Simulation summary

With transition-state theory on HSE06-D3(BJ)//r2SCAN+rVV10, we obtain for the reaction MoO2Cl2 → MoO2Cl* + Cl* on a-HfO₂ with 6.7 F/nm² (cell footprint 1.19 nm², gas pressure set to 10 Pa) (remark: r2SCAN+rVV10 missed its lab check on sticking probabilities; includes a rearrangement of the surface; one patch of a glass that a learned potential made; the product can fall back, so it assumes a further step that takes 1 s; the slab has a lower form; with estimated vibrations) a log10 of the net rate per site in s⁻¹, ignoring competing reactions (150 °C) of -6.4, a log10 of the net rate per site in s⁻¹, ignoring competing reactions (250 °C) of -2.7, a log10 of the net rate per site in s⁻¹, ignoring competing reactions (350 °C) of -0.9 and a log10 of the net rate per site in s⁻¹, ignoring competing reactions (450 °C) of -2.0.